First-principles data

crystal; space group; theory; reciprocal of the direction-averaged inverse hole effective mass [m₀]
Cd₂SiGeP₃Bi; P1; DFT (LDA); 0.135